First-principles data

| Compound | Symmetry | System | Functional | Remark | Result |
|---|---|---|---|---|---|
| Hg₃SiO₅ | P2₁/m, No. 11 | - | DFT-HSE06 | - | calculated smallest valence-to-conduction band separation at the same k-point 2.21 eV |
| Au on Pd(100) at +2% strain, at 400 K and 2 ML/s | - | - | VASP (PBE) | - | intralayer diffusion barrier 0.644 eV; step-descent barrier 0.518 eV; log₁₀ of the island number density in cm⁻² 12.77; exposed seed area fraction after 1 ML of deposition 3.70 %; fraction of atoms exchanged into the seed layer 1.40 % |
| BiPt₂Ca₅ | I4/mcm, No. 140 | H in an interstitial position (Hᵢ) | DFT-PBE | - | H–host binding energy for a single guest atom 0.74 eV; effective volume of one added hydrogen atom -7.4 Å³; Δμ_tot of the cell upon incorporation of a single H atom 0.00 Bohr magnetons |
| WS₂ (dopant: Ta, doping density: 10^20.7/cm³, growth: 1100 °C at anion share 0.6) | - | - | HSE06 defect energies with mass action | in holes, at the solubility limit | log10 of the doping limit per cubic centimeter 20.75 |
| CaIr2Ge2 | I4/mmm | (001) surface | r²SCAN+rVV10 | - | work function 2.35 eV |
| La₂BaO₂F₄ | P4/nmm, No. 129 | - | r²SCAN+rVV10 | - | average volume per atom 17.0 Å³ per atom |
| Ni₂HfSi₂ | I4/mmm, No. 139 | - | DFT-PBEsol | - | magnetic moment 0.00 μB/atom |
| La₃Si | I4/mmm, No. 139 | (001)-oriented surface | DFT-PBE | - | surface energy per unit area 0.64 J/m2 |
| Pb₂RbCl₅ | I4/mcm, No. 140 | - | r²SCAN+rVV10 | - | E_f -1.69 eV atom⁻¹ |
| A-type NiSi₂/Si (Pd first, doping 2.5 × 10²⁰ cm⁻³) | - | - | Our DFT code (r²SCAN) | - | electron SBH 0.331 eV; depth of the Fermi level EF inside the slab's energy bands 0.00 eV; log10 specific contact resistivity, n-type -8.98 Ω cm²; log10 of the p-type specific contact resistance -8.52 Ω cm² |
| Bi₂IrHf₄Na | I4/mcm, No. 140 | (110)-oriented surface | DFT-r2SCAN | - | surface energy per unit area 0.28 J/m2 |
| Zr₄Y₂C₃N₃ | P-3m1, No. 164 | He in an interstitial position (Heᵢ) | DFT-r2SCAN | - | He–host binding energy for a single guest atom -2.65 eV; effective volume of one added helium atom 4.1 Å³; Δμ_tot of the cell upon incorporation of a single He atom 0.00 Bohr magnetons |
| ordered Mg₀.₇₅Zn₀.₂₅O | Cmmm, No. 65 | - | an optimally tuned hybrid with spin-orbit coupling | - | calculated VBM–CBM gap 6.68 eV |
| NiCoY | Imma, No. 74 | - | DFT-r2SCAN | - | density ρ 7.46 g/cm^3; energy relative to competing phases 60 meV/atom; cohesive energy 4.71 eV atom⁻¹; density of states at the Fermi level 0.71 per eV per atom |
| TiZnBi₂O₆ | I4mm, No. 107 | - | rev-vdW-DF2 | - | E_f -1.92 eV atom⁻¹ |
| Ca₃H₂S₂ | R-3m, No. 166 | - | DFT-r2SCAN | - | E_f -1.67 eV atom⁻¹ |
| ordered GeTe₀.₂₅S₀.₇₅ | R3, No. 146 | - | DFT-r2SCAN | - | average volume per atom 25.0 Å³ per atom |
| Ca2MnIrSi2 | P4/nmm | - | DFT-r2SCAN | - | maximum local moment m_max 3.70 Bohr magnetons; magnetization 0.00 T; magnitude of the spin polarisation of the Fermi-level density of states 0.0 %; E(lowest non-FM order) − E(FM) -283 meV per magnetic atom |
| fcc Sc | - | - | DFT-PBE | - | E_f 0.05 eV atom⁻¹ |
| Mo₆AgS₈ Chevrel phase | - | (21-31)-oriented surface | DFT-r2SCAN | perhaps lowered by a distortion | surface energy per unit area 0.60 J/m2 |
| LaGeI | R-3m, No. 166 | - | r²SCAN+rVV10 | - | density ρ 5.76 g/cm^3; energy relative to competing phases 11 meV/atom; cohesive energy 4.53 eV atom⁻¹; density of states at the Fermi level 0.38 per eV per atom |
| MgZnO2 | R-3m | - | DD-r²SCANH with spin-orbit coupling | - | excess of the smallest direct bandgap over the fundamental bandgap at the DD-r2SCANH level 0.39 eV |
| AlCrGe | Fdd2, No. 43 | - | DFT-r2SCAN | - | calculated VBM–CBM gap 0.00 eV |
| ZnTe with 5% MgTe, doped with 10^18 cm⁻³ Li, grown at 500 °C with anion share 0.4 and 10^−1 bar of hydrogen, annealed at 450 °C | - | - | VASP (PBEsol) | - | common logarithm of the number of holes per cubic centimeter 17.84; log10 of the compensating charge density in cm⁻³ 15.76; solute supersaturation Δμ -0.322 eV |
| Po | Pm-3m | - | r²SCAN+rVV10 | - | magnetic moment 0.00 μB/atom |
| TaNaN₂ | R-3m, No. 166 | - | DFT-r2SCAN | - | magnetic moment 0.00 μB/atom |
| AlScCO | P3m1, No. 156 | (11-20)-oriented surface | HSE06, with the vacuum from r²SCAN+rVV10 | - | IP (HSE06) 4.55 eV; HSE06 electron affinity 2.47 eV |
| Y4Ni2CdSn | I4/mcm | - | BEEF-vdW | - | calculated VBM–CBM gap 0.00 eV |
| LaOSe | Cmce, No. 64 | - | DFT-r2SCAN | - | calculated VBM–CBM gap 0.92 eV |
| ThNF | R-3m, No. 166 | - | r²SCAN+D4 | - | average volume per atom 15.6 Å³ per atom |
| PtY₂BaO₅ | P4/mbm, No. 127 | - | DFT-r2SCAN | - | bulk modulus K 150 GPa |
| K2CuRhCl6 | R-3 | element: Cu, temperature: 600, vacancies: 0 | PET-MAD corrected by rev-vdW-DF2, by classical dynamics | - | Arrhenius activation energy of copper diffusivity in the pristine bulk crystal from MD simulations using a DFT-corrected machine-learning potential 0.47 eV |